Relaxed structures from a DFT study of interstitial O near the interface of amorphous Al2O3 on bixbyite In2O3(001)

They can include metastable forms and reference structures, such as a clean host or a free molecule. Learned potentials proposed many of the starting structures, and made any amorphous part.

A periodic cell (Al44In48O139, charge +1, net moment 1 μB), relaxed in r2SCAN:
231
Lattice="10.1571 0 0 0 10.1571 0 0 0 26.5713" pbc="T T T"
O 6.914 1.005 0.003
O 9.638 3.15 0.026
O 6.525 3.399 0.147
O 2.075 4.537 0.161
O 6.949 4.774 0.214
O 3.852 9.327 0.357
In 0.106 4.912 1.039
In 2.596 7.72 1.015
In 0.218 9.761 1.087
In 2.736 2.766 1.206
In 5.213 5.543 1.183
In 7.603 7.724 1.169
In 5.264 0.448 1.31
In 8.013 2.466 1.26
O 1.161 6.383 2.134
O 9.399 1.151 2.187
O 4.247 4.011 2.18
O 6.316 9.039 2.201
O 3.939 6.779 2.372
O 1.707 9.117 2.447
O 3.66 1.306 2.546
O 8.777 4.07 2.497
O 6.734 6.32 2.534
O 9.076 8.608 2.483
O 1.384 3.608 2.607
O 6.525 1.634 2.679
In 2.655 5.199 3.333
In 7.844 0.047 3.412
In 10.021 2.674 3.737
In 0.473 7.721 3.691
In 5.523 7.716 3.724
In 4.942 2.656 3.754
In 2.67 0.132 4.017
In 7.784 5.195 4.04
O 1.376 1.695 4.846
O 6.454 3.653 4.831
O 9.094 6.779 4.815
O 4.004 8.702 4.771
O 8.766 1.252 4.9
O 3.67 4.107 4.89
O 1.729 6.329 4.882
O 6.793 9.149 4.91
O 1.252 9.094 5.225
O 4.113 1.316 5.276
O 9.216 4.018 5.272
O 6.332 6.403 5.262
In 2.71 2.686 6.248
In 0.156 5.567 6.249
In 2.675 7.76 6.236
In 5.231 9.955 6.239
In 0.166 0.479 6.258
In 7.786 2.682 6.252
In 5.23 4.876 6.256
In 7.756 7.744 6.256
O 6.343 1.353 7.195
O 1.285 4.035 7.213
O 4.105 6.426 7.204
O 9.189 9.102 7.194
O 1.729 1.273 7.593
O 6.812 4.116 7.573
O 8.744 6.342 7.576
O 3.642 9.197 7.555
O 9.127 1.719 7.663
O 4.038 3.653 7.678
O 1.341 6.805 7.657
O 6.414 8.74 7.653
In 7.759 0.159 8.423
In 2.693 5.238 8.45
In 0.507 2.703 8.781
In 5.585 2.702 8.796
In 4.865 7.789 8.772
In 9.96 7.781 8.784
In 2.688 0.168 9.123
In 7.773 5.246 9.117
O 4.02 1.745 9.942
O 9.127 3.672 9.884
O 6.425 6.829 9.852
O 1.337 8.765 9.896
O 6.804 1.287 9.955
O 1.72 4.133 9.997
O 3.64 6.386 9.978
O 8.732 9.216 9.953
O 6.372 4.071 10.324
O 9.199 6.442 10.349
O 4.096 9.16 10.329
O 1.26 1.371 10.368
In 5.2 0.546 11.335
In 7.8 2.725 11.293
In 0.15 4.893 11.319
In 5.261 5.625 11.3
In 2.686 7.834 11.31
In 7.733 7.803 11.296
In 0.123 10.008 11.316
In 2.681 2.694 11.36
O 4.138 4.058 12.185
O 6.287 9.15 12.239
O 1.242 6.449 12.347
O 9.194 1.392 12.388
O 6.428 1.835 12.634
O 6.81 6.384 12.626
O 8.768 4.14 12.665
O 4.034 6.902 12.697
O 9.099 8.783 12.66
O 1.686 9.21 12.667
O 1.376 3.673 12.781
O 3.625 1.337 12.86
In 7.682 0.161 13.428
In 2.741 5.299 13.397
In 4.936 2.788 13.84
In 0.409 7.758 13.81
In 9.993 2.764 13.94
In 5.508 7.789 13.938
In 7.892 5.346 14.173
In 2.546 0.107 14.28
O 3.916 4.366 14.841
O 8.935 7.011 14.911
O 6.97 9.01 14.881
O 4.147 9.106 15.021
O 1.073 1.462 15.11
O 6.731 3.62 15.062
O 8.683 1.164 15.204
O 5.798 1.315 15.193
O 2.108 6.329 15.242
O 6.132 6.216 15.278
O 9.365 4.196 15.387
O 1.105 8.951 15.442
Al 7.262 2.055 15.782
Al 7.983 8.111 15.935
Al 4.761 0.233 16.072
Al 10.13 0.218 16.103
Al 5.983 4.765 16.215
O 3.342 1.246 16.331
Al 3.093 5.012 16.295
O 1.648 3.945 16.458
Al 1.715 7.394 16.646
Al 1.898 2.152 16.763
Al 0.089 4.827 16.762
O 9.118 9.094 16.917
O 4.63 4.129 17.165
O 0.187 6.555 17.257
O 7.026 7.672 17.35
O 7.441 4.907 17.364
O 0.591 1.143 17.548
O 5.632 10.022 17.528
O 7.33 2.131 17.551
O 3.043 6.289 17.585
O 1.434 8.605 17.979
Al 9.84 8.137 18.321
Al 8.009 3.546 18.413
O 9.783 4.013 18.385
Al 7.432 6.337 18.367
O 2.402 2.835 18.541
Al 5.861 8.473 18.468
Al 4.127 3.246 18.587
Al 6.532 0.904 18.698
O 4.184 8.252 18.963
O 5.926 6.518 19.234
Al 0.718 0.734 19.276
Al 3.801 6.438 19.279
Al 2.567 8.78 19.284
O 5.004 1.865 19.38
O 8.747 6.963 19.413
Al 1.074 3.605 19.48
O 6.828 9.46 19.565
O 9.732 9.527 19.616
O 6.914 3.97 19.721
O 4.183 4.596 19.713
O 2.416 0.304 19.767
O 7.708 1.492 20.031
O 2.175 7.268 20.094
O 0.257 2.194 20.218
Al 5.87 5.305 20.603
Al 8.228 9.886 20.634
Al 3.912 1.026 20.745
O 1.798 4.723 20.661
Al 6.478 2.592 20.899
O 4.361 6.362 21.191
Al 8.465 6.816 21.209
Al 1.506 6.334 21.414
O 3.071 2.428 21.536
Al 3.589 4.228 21.488
Al 9.27 2.303 21.628
O 5.542 1.207 21.695
O 3.707 9.506 21.749
O 5.41 3.946 21.788
O 7.181 5.771 21.752
O 7.884 8.418 21.759
O 9.953 6.158 21.93
O 9.135 0.563 22.031
O 7.749 3.016 22.094
Al 3.957 7.752 22.159
O 0.182 3.391 22.603
O 2.321 7.304 22.71
Al 1.875 2.8 22.928
O 1.464 0.933 22.983
Al 6.822 4.235 23.091
O 2.824 4.437 23.099
Al 2.927 0 23.182
Al 6.98 8.332 23.296
Al 10.125 0.055 23.395
Al 5.723 1.133 23.424
Al 9.878 4.978 23.354
O 5.234 7.843 23.439
O 0.098 8.544 23.93
O 6.92 10.022 23.961
O 4.116 0.881 24.127
O 6.109 2.695 24.11
O 8.322 4.721 24.11
O 5.93 5.372 24.284
O 7.908 7.368 24.418
O 0.839 5.82 24.47
Al 1.743 7.605 24.454
O 2.568 9.221 24.58
O 1.702 2.997 24.705
O 9.459 1.017 24.788
Al 2.432 4.806 24.941
Al 4.912 6.727 24.856
O 3.178 6.647 25.193
Al 7.481 5.798 25.3
Al 7.916 0.287 25.394
Al 9.462 7.751 25.385
Al 0.476 2.141 25.602
Al 5.216 2.962 25.577
O 4.228 4.436 25.673
Al 3.2 0.32 25.76
O 5.945 7.01 26.297
O 0.949 7.991 26.258
O 8.666 9.115 26.319
O 1.57 1.019 26.539
O 4.172 1.808 26.455
O 8.849 6.386 26.512

A periodic cell (Al44In48O139), relaxed in r2SCAN:
231
Lattice="10.1571 0 0 0 10.1571 0 0 0 26.5713" pbc="T T T"
O 9.642 3.106 0.075
O 8.463 5.512 0.078
O 6.374 3.934 0.182
O 1.975 4.49 0.273
O 9.15 6.801 0.305
O 3.895 9.471 0.353
In 2.677 7.784 0.966
In 7.859 2.709 1.149
In 0.218 9.898 1.119
In 0.149 4.827 1.209
In 7.536 7.887 1.168
In 5.273 0.611 1.262
In 2.721 2.783 1.255
In 5.388 5.439 1.276
O 9.306 1.268 2.167
O 1.228 6.426 2.158
O 6.26 9.151 2.188
O 4.199 4.053 2.258
O 4.026 6.807 2.341
O 1.721 9.176 2.438
O 6.811 6.39 2.534
O 9.057 8.726 2.516
O 3.652 1.349 2.57
O 8.736 4.098 2.561
O 6.492 1.756 2.655
O 1.379 3.628 2.719
In 2.682 5.267 3.344
In 7.816 0.157 3.382
In 9.969 2.674 3.746
In 0.468 7.767 3.652
In 5.507 7.768 3.701
In 4.913 2.694 3.792
In 2.658 0.159 4.021
In 7.786 5.243 4.085
O 9.103 6.821 4.82
O 3.993 8.733 4.784
O 8.732 1.28 4.933
O 1.348 1.707 4.867
O 6.44 3.693 4.857
O 3.654 4.15 4.937
O 1.725 6.367 4.899
O 6.779 9.2 4.887
O 1.238 9.115 5.229
O 4.094 1.344 5.299
O 9.2 4.047 5.308
O 6.313 6.447 5.258
In 0.157 5.599 6.246
In 2.66 7.787 6.239
In 7.751 7.789 6.234
In 5.221 9.976 6.237
In 0.152 0.496 6.261
In 2.683 2.713 6.255
In 7.772 2.712 6.273
In 5.217 4.909 6.27
O 6.328 1.373 7.209
O 1.266 4.056 7.228
O 4.092 6.45 7.216
O 9.178 9.123 7.203
O 1.716 1.288 7.607
O 6.79 4.138 7.587
O 8.725 6.369 7.573
O 6.405 8.758 7.649
O 3.634 9.214 7.565
O 9.111 1.731 7.68
O 4.02 3.672 7.699
O 1.332 6.826 7.673
In 7.746 0.172 8.429
In 2.678 5.251 8.457
In 0.497 2.711 8.788
In 5.564 2.711 8.804
In 4.857 7.801 8.773
In 9.943 7.791 8.785
In 2.674 0.172 9.13
In 7.765 5.257 9.116
O 4.009 1.738 9.948
O 9.111 3.674 9.884
O 6.411 6.834 9.854
O 1.324 8.766 9.906
O 6.785 1.287 9.966
O 1.711 4.134 10.004
O 3.629 6.39 9.982
O 8.716 9.221 9.959
O 6.365 4.072 10.327
O 4.084 9.158 10.337
O 1.246 1.37 10.378
O 9.188 6.444 10.351
In 5.188 0.539 11.348
In 7.781 2.718 11.296
In 0.133 4.885 11.318
In 5.245 5.615 11.297
In 2.677 7.827 11.317
In 7.722 7.801 11.298
In 0.115 10.002 11.325
In 2.674 2.686 11.365
O 4.135 4.039 12.179
O 6.277 9.139 12.249
O 1.229 6.436 12.346
O 9.173 1.377 12.389
O 6.798 6.374 12.62
O 6.418 1.821 12.653
O 8.747 4.125 12.652
O 4.024 6.881 12.698
O 9.092 8.774 12.662
O 1.678 9.194 12.678
O 1.351 3.655 12.767
O 3.619 1.307 12.859
In 7.668 0.137 13.444
In 2.727 5.276 13.386
In 0.399 7.74 13.814
In 4.918 2.744 13.871
In 9.985 2.733 13.931
In 5.511 7.753 13.944
In 7.866 5.319 14.161
In 2.564 0.066 14.296
O 3.81 4.255 14.818
O 8.915 6.99 14.885
O 6.975 8.97 14.9
O 4.154 9.036 15.017
O 1.064 1.417 15.088
O 6.712 3.576 15.089
O 8.681 1.133 15.207
O 5.797 1.241 15.212
O 2.12 6.296 15.242
O 9.337 4.173 15.344
O 6.096 6.152 15.262
O 1.106 8.909 15.457
Al 7.249 2.005 15.787
Al 8.003 8.085 15.959
Al 4.78 0.133 16.099
Al 10.137 0.183 16.1
O 3.345 1.164 16.274
Al 6.029 4.746 16.263
Al 3.053 4.938 16.285
O 1.599 3.878 16.423
Al 1.918 2.095 16.729
Al 0.056 4.788 16.724
Al 1.678 7.324 16.664
O 9.138 9.073 16.935
O 4.632 4.096 17.12
O 0.119 6.519 17.207
O 7.471 4.878 17.387
O 7.07 7.605 17.362
O 0.63 1.086 17.535
O 7.306 2.057 17.55
O 2.86 6.137 17.629
O 5.583 9.887 17.59
O 1.47 8.516 18.028
O 9.767 3.944 18.317
Al 8.005 3.47 18.403
Al 7.598 6.319 18.399
Al 9.874 8.133 18.365
O 2.458 2.776 18.467
Al 4.178 3.199 18.555
Al 5.856 8.287 18.58
Al 6.529 0.798 18.71
O 4.144 7.999 18.983
Al 0.76 0.702 19.27
Al 1.101 3.59 19.346
O 5.026 1.814 19.375
Al 3.363 6.227 19.389
O 6.204 6.584 19.382
Al 2.603 8.72 19.36
O 8.902 6.954 19.453
O 4.289 4.568 19.65
O 6.824 9.389 19.61
O 9.748 9.528 19.615
O 6.929 3.901 19.704
O 2.463 0.274 19.763
O 7.725 1.433 20.019
O 0.308 2.193 20.158
O 1.885 4.881 20.245
O 2.107 7.325 20.297
Al 5.941 5.309 20.577
Al 8.242 9.823 20.663
Al 3.941 1.014 20.759
Al 6.487 2.549 20.884
O 4.303 6.267 21.214
Al 8.575 6.778 21.253
Al 3.694 4.244 21.411
Al 9.268 2.277 21.541
O 3.111 2.479 21.5
Al 1.673 6.168 21.634
O 5.546 1.213 21.721
O 7.311 5.67 21.708
O 5.451 3.934 21.769
O 7.919 8.361 21.836
O 3.752 9.495 21.761
O 9.18 0.546 21.994
O 10.064 6.127 22.001
O 7.751 2.928 22.079
Al 4.018 7.723 22.203
O 0.155 3.396 22.481
O 2.497 4.678 22.68
Al 1.835 2.87 22.804
O 1.514 0.989 22.934
O 2.425 7.34 22.863
Al 6.923 4.221 23.036
Al 2.963 0.02 23.183
Al 0.018 0.117 23.371
Al 9.967 4.958 23.394
Al 6.98 8.294 23.392
Al 5.749 1.191 23.463
O 5.249 7.755 23.503
O 0.135 8.619 23.928
O 6.928 10.036 23.988
O 4.129 0.944 24.115
O 8.41 4.665 24.08
O 6.092 5.398 24.109
O 6.173 2.733 24.163
O 7.999 7.378 24.541
Al 1.789 7.715 24.533
O 1.653 3.162 24.589
O 0.854 5.88 24.571
O 2.557 9.342 24.621
O 9.5 1.108 24.728
Al 4.816 6.35 24.894
Al 2.32 4.871 25.157
Al 7.449 5.756 25.169
O 4.1 4.575 25.268
Al 7.935 0.452 25.365
Al 9.503 7.953 25.406
O 3.132 6.805 25.463
Al 0.5 2.235 25.571
Al 5.232 3.239 25.569
Al 3.241 0.453 25.745
O 6.027 6.731 26.273
O 0.951 8.22 26.304
O 8.636 9.28 26.32
O 4.194 1.991 26.43
O 1.615 1.152 26.52
O 6.926 1.203 26.53

A periodic cell (Al44In48O139, charge -1, net moment 1 μB), relaxed in r2SCAN:
231
Lattice="10.1571 0 0 0 10.1571 0 0 0 26.5713" pbc="T T T"
O 6.449 3.972 0.13
O 1.883 4.408 0.192
O 3.929 9.459 0.289
In 2.817 7.769 0.872
In 7.853 2.623 1.073
In 0.269 9.82 1.081
In 10.138 4.913 1.153
In 5.342 0.46 1.263
In 2.724 2.74 1.269
In 5.391 5.441 1.255
In 7.984 7.583 1.447
O 1.74 6.115 1.623
O 9.372 1.258 2.029
O 6.444 9.015 2.139
O 4.231 3.998 2.204
O 4.12 6.829 2.384
O 1.775 9.007 2.403
O 3.678 1.274 2.546
O 8.628 3.861 2.536
O 9.469 6.319 2.535
O 6.479 1.673 2.619
O 6.763 6.272 2.571
O 9.175 8.892 2.634
O 1.388 3.63 2.68
In 2.766 5.223 3.302
In 7.827 0.167 3.362
In 9.995 2.634 3.661
In 0.439 7.71 3.674
In 5.577 7.76 3.688
In 4.968 2.666 3.763
In 2.679 0.101 3.987
In 8.004 5.306 3.984
O 1.378 1.681 4.827
O 6.487 3.696 4.822
O 1.752 6.354 4.784
O 4.038 8.725 4.783
O 8.77 1.284 4.897
O 3.7 4.135 4.91
O 6.802 9.224 4.908
O 9.159 6.916 5.056
O 1.277 9.102 5.225
O 4.119 1.338 5.277
O 9.274 4.061 5.266
O 6.386 6.459 5.264
In 0.176 0.491 6.226
In 2.711 2.704 6.21
In 7.809 2.739 6.214
In 5.289 4.91 6.211
In 2.699 7.766 6.19
In 5.245 9.983 6.224
In 0.178 5.602 6.266
In 7.742 7.8 6.297
O 6.367 1.381 7.193
O 1.307 4.056 7.214
O 4.129 6.437 7.192
O 9.209 9.154 7.242
O 1.739 1.294 7.59
O 9.139 1.762 7.647
O 6.828 4.136 7.583
O 1.376 6.826 7.647
O 3.651 9.204 7.557
O 4.054 3.667 7.666
O 8.755 6.37 7.659
O 6.419 8.786 7.688
In 7.785 0.202 8.419
In 2.723 5.239 8.426
In 0.52 2.716 8.762
In 5.593 2.713 8.768
In 4.867 7.798 8.758
In 9.968 7.789 8.786
In 2.69 0.17 9.105
In 7.78 5.249 9.133
O 4.03 1.742 9.935
O 9.137 3.666 9.895
O 6.416 6.834 9.863
O 1.339 8.764 9.904
O 6.805 1.294 9.963
O 1.733 4.139 9.993
O 3.641 6.388 9.973
O 8.729 9.23 9.972
O 6.375 4.068 10.329
O 4.092 9.159 10.335
O 1.262 1.368 10.366
O 9.206 6.45 10.394
In 5.203 0.541 11.327
In 2.688 2.687 11.346
In 7.794 2.717 11.293
In 0.152 4.881 11.315
In 5.254 5.616 11.289
In 2.688 7.826 11.308
In 7.732 7.805 11.294
In 0.125 10.005 11.317
O 4.144 4.041 12.18
O 6.282 9.142 12.248
O 9.185 1.378 12.393
O 1.244 6.434 12.356
O 6.8 6.378 12.626
O 6.427 1.82 12.652
O 8.756 4.124 12.658
O 4.03 6.881 12.695
O 9.097 8.781 12.671
O 1.682 9.192 12.674
O 1.363 3.651 12.764
O 3.622 1.309 12.853
In 7.675 0.136 13.441
In 2.738 5.276 13.386
In 0.399 7.74 13.809
In 4.92 2.743 13.861
In 9.991 2.737 13.928
In 5.514 7.754 13.938
In 7.865 5.315 14.16
In 2.559 0.07 14.287
O 3.815 4.252 14.822
O 8.914 6.986 14.887
O 6.973 8.969 14.899
O 4.149 9.041 15.009
O 1.058 1.415 15.089
O 6.711 3.573 15.09
O 8.675 1.127 15.213
O 5.789 1.243 15.212
O 2.132 6.294 15.249
O 6.091 6.149 15.265
O 9.333 4.166 15.351
O 1.102 8.907 15.454
Al 7.244 2.001 15.789
Al 7.995 8.079 15.958
Al 4.768 0.137 16.095
Al 10.13 0.177 16.099
O 3.334 1.166 16.278
Al 6.02 4.739 16.263
Al 3.051 4.935 16.289
O 1.596 3.875 16.421
Al 1.906 2.094 16.735
Al 0.05 4.778 16.733
Al 1.676 7.316 16.669
O 9.131 9.064 16.932
O 4.625 4.086 17.125
O 0.119 6.509 17.208
O 7.462 4.872 17.391
O 7.055 7.603 17.36
O 0.615 1.085 17.536
O 7.295 2.054 17.553
O 2.862 6.133 17.639
O 5.568 9.889 17.583
O 1.458 8.514 18.024
O 9.758 3.937 18.326
Al 7.993 3.465 18.414
Al 7.574 6.315 18.402
Al 9.861 8.127 18.366
O 2.437 2.778 18.473
Al 4.16 3.193 18.563
Al 5.841 8.292 18.575
Al 6.503 0.804 18.715
O 4.13 8.013 18.989
Al 0.742 0.702 19.274
O 4.999 1.803 19.377
Al 1.084 3.581 19.371
Al 3.378 6.237 19.397
O 6.17 6.575 19.374
O 8.884 6.95 19.443
Al 2.581 8.719 19.365
O 6.81 9.396 19.594
O 9.733 9.528 19.612
O 6.906 3.892 19.704
O 4.266 4.562 19.652
O 2.441 0.274 19.759
O 7.705 1.435 20.028
O 0.285 2.185 20.172
O 1.869 4.85 20.295
O 2.083 7.306 20.279
Al 5.926 5.3 20.585
Al 8.225 9.829 20.66
Al 3.923 1.008 20.779
Al 6.476 2.554 20.908
O 4.27 6.266 21.202
Al 8.551 6.783 21.252
Al 3.667 4.239 21.42
O 3.086 2.472 21.508
Al 9.26 2.263 21.575
Al 1.642 6.167 21.643
O 5.534 1.21 21.732
O 7.299 5.665 21.694
O 5.431 3.93 21.767
O 7.882 8.372 21.778
O 3.713 9.498 21.752
O 9.161 0.533 22.017
O 10.033 6.11 21.987
O 7.748 2.941 22.092
Al 3.972 7.723 22.188
O 0.143 3.388 22.508
O 2.506 4.669 22.727
Al 1.82 2.844 22.824
O 2.372 7.368 22.84
O 1.479 0.962 22.934
Al 6.916 4.219 23.081
Al 2.923 10.143 23.199
Al 6.917 8.311 23.322
Al 10.148 0.071 23.409
Al 9.918 4.956 23.4
Al 5.742 1.183 23.483
O 5.202 7.767 23.456
O 0.096 8.565 23.945
O 6.913 10.024 23.976
O 4.107 0.919 24.101
O 8.387 4.687 24.142
O 6.091 5.408 24.088
O 6.147 2.736 24.155
O 7.932 7.41 24.395
O 0.844 5.859 24.522
Al 1.725 7.706 24.539
O 1.653 3.118 24.601
O 2.495 9.35 24.659
O 9.489 1.028 24.801
Al 4.805 6.307 24.87
Al 2.322 4.868 25.077
Al 7.434 5.853 25.224
O 4.088 4.543 25.272
Al 7.937 0.272 25.413
O 3.115 6.772 25.377
Al 9.422 7.766 25.404
Al 0.463 2.238 25.594
Al 5.25 3.241 25.588
Al 3.25 0.488 25.738
O 5.959 6.668 26.227
O 0.884 8.065 26.311
O 4.219 1.976 26.438
O 8.764 6.316 26.443
O 8.641 9.112 26.377
O 6.913 1.125 26.489
O 1.615 1.163 26.535
O 9.564 3.237 26.521

A periodic cell (Al44In48O139, charge -2), relaxed in r2SCAN:
231
Lattice="10.1571 0 0 0 10.1571 0 0 0 26.5713" pbc="T T T"
O 8.771 6.438 -0.001
O 6.694 4.243 0.05
O 2.034 4.615 0.34
O 3.671 9.471 0.47
In 0.084 5.105 0.972
In 2.617 7.751 0.998
In 7.378 7.982 1.007
In 5.337 0.465 1.15
In 7.967 2.8 1.097
In 0.221 9.931 1.097
In 2.746 2.795 1.2
In 5.314 5.432 1.189
O 9.309 1.322 2.123
O 4.251 4.023 2.224
O 1.151 6.459 2.195
O 3.955 6.767 2.359
O 6.187 9.155 2.429
O 6.536 1.767 2.527
O 8.816 4.218 2.48
O 6.749 6.393 2.486
O 8.991 8.727 2.47
O 1.642 9.187 2.465
O 3.677 1.328 2.554
O 1.452 3.591 2.716
In 2.642 5.238 3.3
In 7.782 0.15 3.359
In 0.393 7.804 3.642
In 4.944 2.646 3.707
In 9.995 2.717 3.666
In 5.476 7.711 3.712
In 2.669 0.162 3.978
In 7.774 5.269 3.992
O 6.442 3.681 4.805
O 9.078 6.828 4.829
O 3.982 8.718 4.803
O 8.739 1.298 4.883
O 1.338 1.702 4.853
O 3.66 4.139 4.906
O 1.708 6.354 4.893
O 6.816 9.229 4.992
O 1.228 9.114 5.233
O 4.107 1.341 5.293
O 9.187 4.055 5.256
O 6.314 6.432 5.264
In 0.138 0.503 6.216
In 2.683 2.709 6.2
In 7.769 2.711 6.211
In 5.206 4.885 6.219
In 0.146 5.592 6.204
In 2.643 7.775 6.21
In 7.74 7.787 6.239
In 5.219 9.966 6.225
O 6.33 1.373 7.204
O 1.256 4.051 7.207
O 4.088 6.433 7.207
O 9.186 9.129 7.215
O 1.71 1.29 7.596
O 6.782 4.128 7.562
O 8.723 6.364 7.574
O 3.623 9.198 7.567
O 9.1 1.739 7.653
O 4.009 3.659 7.684
O 1.325 6.815 7.67
O 6.4 8.753 7.695
In 7.746 0.173 8.407
In 2.671 5.24 8.424
In 0.492 2.707 8.752
In 5.56 2.702 8.769
In 4.841 7.787 8.757
In 9.938 7.785 8.767
In 2.663 0.166 9.106
In 7.753 5.245 9.09
O 4.004 1.732 9.938
O 9.104 3.664 9.872
O 6.397 6.816 9.854
O 1.313 8.759 9.903
O 6.779 1.279 9.96
O 1.703 4.129 9.989
O 3.613 6.378 9.976
O 8.707 9.217 9.958
O 6.354 4.06 10.312
O 9.175 6.436 10.346
O 4.069 9.151 10.337
O 1.234 1.364 10.368
In 5.18 0.532 11.329
In 2.662 2.679 11.344
In 7.769 2.708 11.279
In 0.122 4.875 11.299
In 5.232 5.604 11.281
In 2.666 7.819 11.305
In 7.711 7.793 11.283
In 0.104 9.993 11.312
O 4.122 4.032 12.169
O 6.265 9.132 12.241
O 1.214 6.427 12.341
O 9.161 1.369 12.381
O 6.406 1.815 12.645
O 8.732 4.117 12.639
O 6.782 6.367 12.615
O 4.01 6.871 12.692
O 9.081 8.765 12.656
O 1.666 9.185 12.671
O 3.601 1.302 12.85
O 1.335 3.645 12.752
In 7.657 0.126 13.435
In 2.71 5.268 13.378
In 0.389 7.733 13.812
In 4.901 2.736 13.862
In 9.97 2.726 13.921
In 5.498 7.741 13.939
In 7.847 5.306 14.154
In 2.542 0.063 14.293
O 3.776 4.231 14.806
O 8.898 6.979 14.87
O 6.967 8.952 14.889
O 4.14 9.033 15
O 1.04 1.414 15.086
O 6.692 3.565 15.084
O 8.658 1.123 15.198
O 5.773 1.229 15.197
O 2.116 6.298 15.235
O 9.318 4.162 15.329
O 6.071 6.13 15.256
O 1.085 8.913 15.444
Al 7.224 1.991 15.781
Al 7.995 8.073 15.956
Al 4.756 0.125 16.095
Al 10.12 0.177 16.102
O 3.317 1.151 16.264
Al 6.027 4.733 16.278
Al 3.038 4.923 16.281
O 1.576 3.869 16.397
Al 1.893 2.092 16.738
Al 0.027 4.763 16.725
Al 1.659 7.292 16.68
O 9.124 9.065 16.925
O 4.614 4.082 17.108
O 0.096 6.493 17.189
O 7.477 4.861 17.381
O 7.069 7.584 17.353
O 0.604 1.083 17.54
O 7.276 2.049 17.536
O 2.842 6.118 17.627
O 5.582 9.868 17.563
O 1.445 8.499 18.018
O 9.752 3.917 18.311
Al 7.99 3.435 18.419
Al 7.597 6.302 18.406
Al 9.849 8.145 18.379
O 2.422 2.787 18.453
Al 4.15 3.19 18.555
Al 5.845 8.277 18.574
Al 6.481 0.796 18.718
O 4.12 8.008 18.951
Al 0.729 0.716 19.294
O 4.958 1.774 19.317
Al 1.079 3.592 19.369
Al 3.352 6.227 19.4
O 6.179 6.574 19.351
Al 2.579 8.718 19.36
O 8.897 6.953 19.452
O 4.253 4.561 19.64
O 6.8 9.387 19.602
O 9.717 9.542 19.604
O 2.427 0.272 19.749
O 6.899 3.909 19.681
O 7.681 1.442 19.99
O 0.288 2.208 20.187
O 1.853 4.878 20.257
O 2.08 7.311 20.274
Al 5.939 5.333 20.587
Al 8.219 9.847 20.682
Al 3.931 1.008 20.768
Al 6.528 2.586 20.913
O 4.302 6.299 21.172
Al 8.584 6.8 21.282
Al 3.711 4.214 21.409
O 3.103 2.469 21.496
O 5.541 1.25 21.684
Al 9.34 2.286 21.657
O 5.465 3.96 21.739
O 7.324 5.681 21.682
Al 1.673 6.158 21.652
O 3.725 9.509 21.744
O 7.911 8.38 21.808
O 9.198 0.548 22
O 10.062 6.11 22.015
O 7.814 2.999 22.06
Al 4.01 7.734 22.2
O 0.215 3.403 22.573
O 2.569 4.67 22.686
O 2.405 7.361 22.827
Al 1.897 2.86 22.882
O 1.497 0.979 22.967
Al 6.946 4.262 23.082
Al 2.931 10.142 23.208
Al 5.734 1.222 23.44
Al 9.972 4.968 23.446
Al 6.952 8.36 23.389
Al 10.123 0.105 23.467
O 5.237 7.794 23.463
O 6.955 10.119 23.859
O 6.103 2.821 24.027
O 0.139 8.575 23.95
O 4.12 0.915 24.104
O 6.147 5.469 24.096
O 8.431 4.707 24.172
O 7.944 7.447 24.503
Al 1.77 7.658 24.539
O 0.925 5.805 24.554
O 1.776 3.144 24.658
O 2.541 9.309 24.654
O 9.481 1.142 24.757
Al 4.872 6.349 24.885
Al 2.464 4.867 25.214
Al 7.464 5.785 25.335
O 3.175 6.711 25.335
Al 9.466 7.849 25.435
Al 7.652 0.275 25.54
Al 0.476 2.258 25.543
O 4.27 4.51 25.5
Al 5.531 3.135 25.673
Al 3.225 0.44 25.768
O 6.922 1.73 26.238
O 5.974 6.731 26.274
O 0.957 7.928 26.277
O 8.897 9.327 26.315
O 6.436 9.421 26.386
O 1.596 1.189 26.531
O 4.263 1.943 26.453
O 9.707 3.31 26.561
